Q: What does PBEsol on r2SCAN geometries give for an extra Co atom in amorphous CaMgSi2O6 (Fermi level at mid-gap) (remark: not checked against measurements; a learned potential made the glass)?
A: The preferred charge state is 2 e.